Simulation summary

With OFR2, we obtain for neutral V<sub>Zr</sub> (next to 11 Zr) in hexagonal YZr<sub>11</sub> (No. 191) (36 atoms per supercell) a near-Fermi-level density of states (DOS, window half-width ≈ 0.4 eV) of 1.276 states/eV per atom.

With DD-PBE0, we obtain for orthorhombic Bi<sub>2</sub>TiO<sub>5</sub> (No. 36) a calculated largest energy gap near the Fermi level of 4.247 eV and a calculated HOMO-LUMO energy gap ΔE<sub>HL</sub> of 4.247 eV.

With GGA-PBEsol, we obtain for Ga<sub>Al</sub> (site 4 of 4) in trigonal WMoCuAl<sub>9</sub> (No. 149) (sublattice concentration 1/27) a substitutional energy of 0.20 eV.

Calculations on Co4CuNi3P4 (I-42m) with PET-OMat-S (machine-learned potential) yield a heat of formation of -0.39 eV/atom.

Calculations on a neutral Cu-on-Ti antisite (next to 8 Ru) in Ti3Ru2Cu (P4/mmm) (24-atom cell, from the pure elements) with r²SCAN yield an E<sub>f</sub> of 2.01 eV.

With WC, we obtain for monoclinic Zr<sub>3</sub>Ga<sub>7</sub> (No. 12) a near-Fermi-level density of states (DOS, window half-width ≈ 0.2 eV) of 0.376 states/eV per atom.

With HSE, we obtain for the (100) surface of MgAgCu2 (I-4m2) (9.6 Å film) (remark: doubtful: it includes the strain energy of another functional's geometry) a γ<sub>surf</sub> of 1.11 J m-2.

With vdW-DF2, we obtain for Se<sub>Te</sub> in trigonal WMo<sub>2</sub>S<sub>5</sub>Te (No. 156) (sublattice concentration 1/7) (remark: doubtful: it includes the strain energy of another functional's geometry) a substitutional energy of -1.15 eV.

Calculations on Y3NiZn2Al3 (P-62m) with r²SCAN yield a near-Fermi-level density of states (DOS, window half-width ≈ 0.2 eV) of 0.602 states/eV per atom.

With GGA-PBEsol, we obtain for Ti<sub>Ca</sub> (11-fold site) in orthorhombic Ca<sub>3</sub>SiO (No. 74) (16.7% Ti-doped) (remark: doubtful: the moment doesn't fit the electron count, so bands are partly filled on this k-mesh) a total magnetization of the cell of 1.73 μB and a largest atomic spin magnetic moment of 0.818 μB.

With PET-OMat-S (machine-learned potential), we obtain for CuAgZnGeSe4 (C2) a V/N of 24.1 Å³/atom.

With HSE, we obtain for tetragonal Au<sub>4</sub>InBiSb<sub>2</sub> (No. 139) a near-Fermi-level density of states (DOS, window half-width ≈ 0.4 eV) of 0.401 states/eV per atom.

Calculations on Cd<sub>Ga</sub> (10-fold site) in monoclinic ScPdGa<sub>4</sub> (No. 11) (sublattice concentration 1/16) with HSE yield a near-Fermi-level density of states (DOS, window half-width ≈ 0.4 eV) of 0.248 states/eV per atom.

With r2SCAN+SOC, we obtain for a (110) slab of orthorhombic Mg<sub>2</sub>LaPd (No. 63) (d<sub>slab</sub> = 11.9 Å) a workfunction of 3.58 eV.

With r²SCAN, we obtain for the (110) surface of La5Cu4Zn (P4/mmm) (5.1 Å film) a workfunction of 2.67 eV.

Calculations on a (100) slab of orthorhombic LaIrZn (No. 62) (d<sub>slab</sub> = 10.6 Å) with HSE03 yield a calculated E<sub>g</sub> of 0.00 eV.